{"formula": "sapphire (aluminum oxide)", "case": "Cl_O–V_Al center, charge state -1, total spin 1/2, approximate point group C1", "xc": "DD-PBE0 on HSE06 geometries", "net spin magnetization summed over all Al sites [electrons]": -0.01, "net spin magnetization summed over all Cl sites [electrons]": 0.05, "net spin magnetization summed over all O sites [electrons]": 0.96}